With B2GP-PLYP-D3(BJ)//ωB97X-D3(BJ), we obtain for bond scission in a free TiCl(NH2) molecule to form TiCl and NH2 (remark: not checked against measurements) a BDE(0 K) of 4.05 eV.

Calculations on the gas-phase dissociation AsH2(tBu) → AsH(tBu) + H with CCSD(T)//ωB97X-D3(BJ) (remark: not checked against measurements) yield a BDE(0 K) of 3.12 eV.

Calculations on the gas-phase dissociation Ir(hfac)(CO)2 → Ir(CO)2 + hfac (hfac: hexafluoroacetylacetonato) with ωB97M-V//ωB97X-D3(BJ) (remark: not checked against measurements) yield a BDE(0 K) of 4.54 eV.

Calculations on the gas-phase dissociation TeH(OMe) → Te(OMe) + H with r2SCAN-D4//ωB97X-D3(BJ) (remark: not checked against measurements) yield a BDE(0 K) of 2.55 eV.

Calculations on the gas-phase dissociation AlMe2(NMe3) → AlMe2 + NMe3 with CCSD(T)//ωB97X-D3(BJ) (remark: not checked against measurements) yield a BDE(0 K) of 1.10 eV.

Calculations on the gas-phase dissociation MoCl4(NEt2) → MoCl3(NEt2) + Cl with r2SCAN-D4//ωB97X-D3(BJ) (remark: not checked against measurements) yield a BDE(0 K) of 2.58 eV.

With r2SCAN-D4//ωB97X-D3(BJ), we obtain for Cl atom loss from gaseous ZrClBr2 to form ZrBr2 (remark: not checked against measurements) a BDE(0 K) of 5.26 eV.

Calculations on the gas-phase dissociation Al(SiMe3)Cl2 → Al(SiMe3)Cl + Cl with r2SCAN-D4//ωB97X-D3(BJ) (remark: not checked against measurements) yield a BDE(0 K) of 4.94 eV.

Calculations on the gas-phase dissociation ZnH(tBu) → ZnH + tBu with CCSD(T)//ωB97X-D3(BJ) (remark: not checked against measurements) yield a BDE(0 K) of 2.80 eV.

With CCSD(T)//ωB97X-D3(BJ), we obtain for F atom loss from gaseous GeF(NH2)2 to form Ge(NH2)2 (remark: not checked against measurements) a BDE(0 K) of 3.27 eV.

Calculations on the gas-phase dissociation TiCpH3 → TiCpH2 + H with PBE0-D3(BJ)//ωB97X-D3(BJ) (remark: not checked against measurements) yield a BDE(0 K) of 2.25 eV.

Calculations on H atom loss from gaseous WH5 to form WH4 with CCSD(T)//ωB97X-D3(BJ) (remark: not checked against measurements) yield a BDE(0 K) of 2.37 eV.

Calculations on O atom loss from gaseous MoO2(OH) to form MoO(OH) with B2GP-PLYP-D3(BJ)//ωB97X-D3(BJ) (remark: not checked against measurements) yield a BDE(0 K) of 6.52 eV.

With ωB97M-V//ωB97X-D3(BJ), we obtain for Br atom loss from gaseous AlBr3(C2H4) to form AlBr2(C2H4) (remark: not checked against measurements) a BDE(0 K) of 3.65 eV.

With B2GP-PLYP-D3(BJ)//ωB97X-D3(BJ), we obtain for the gas-phase dissociation ZrCpCl2 → ZrCpCl + Cl (remark: not checked against measurements) a BDE(0 K) of 5.16 eV.

With PBE0-D3(BJ)//ωB97X-D3(BJ), we obtain for Br atom loss from gaseous AlFBr to form AlF (remark: not checked against measurements) a BDE(0 K) of 2.36 eV.